DFT results

According to r²SCAN, an oxygen monovacancy (VO) in alpha-quartz silicon(IV) oxide (total magnetic moment 1 μB for q = +1 and 0 μB for q = 0, metastable configuration at q = 0) (remark: one charge is never the lowest (negative U); from an extrapolated curve; such barriers missed their lab check, and real ones can be far lower) has a ΔEb for electron capture, q = +1 (classical, from potential energy curves along the configuration coordinate) of 0.26 eV.